| Crystal | Case | Method | Remark | Result |
|---|---|---|---|---|
| isolated system of one neutral technetium atom and one neutral iridium atom | CM-frame energies, classical scattering off the repulsive wall of the lowest electronic state found | scalar-relativistic CCSD(T) | not checked against measurements; less sure, as one determinant describes the pair poorly | diffusion cross section at 100 eV 4.85 Å² |
| neutral Y atom interacting with a second neutral Y atom in vacuum | CM-frame energies, classical scattering off the repulsive wall of the lowest electronic state found | scalar-relativistic ωB97M-V | not checked against measurements | diffusion cross section at 100 eV 5.05 Å²; diffusion cross section at 300 eV 3.13 Å²; diffusion cross section at 1000 eV 1.64 Å²; diffusion cross section at 3000 eV 0.850 Å² |
| isolated system of one neutral phosphorus atom and one neutral bismuth atom | CM-frame energies, classical scattering off the repulsive wall of the lowest electronic state found | scalar-relativistic MP2 | not checked against measurements | diffusion cross section at 100 eV 4.52 Å²; diffusion cross section at 300 eV 2.75 Å²; diffusion cross section at 1000 eV 1.47 Å² |
| an isolated pair of neutral Cd and Hf atoms | lowest electronic state found, classical scattering by the repulsive part of the potential, by centre-of-mass energy | scalar-relativistic ωB97M-V | not checked against measurements | diffusion cross section at 100 eV 5.30 Å²; diffusion cross section at 300 eV 3.40 Å²; diffusion cross section at 1000 eV 1.98 Å²; diffusion cross section at 3000 eV 1.12 Å² |